{"formula": "polar orthorhombic (Pca21) HfO2 with Sc on 6.25% of the cation sites and compensating vacancies on 1.56% of the O sites", "case": "(111) film at +2% biaxial strain, one quasi-random Hf30Sc2O63 cell", "xc": "r²SCAN+rVV10", "mean polar displacement of the anions from their fluorite sites [Å]": 0.250}
{"formula": "polar orthorhombic (Pca21) ZrO₂", "case": "(011) film at +2% biaxial strain", "xc": "r²SCAN+rVV10", "mean polar displacement of the anions from their fluorite sites [Å]": 0.266}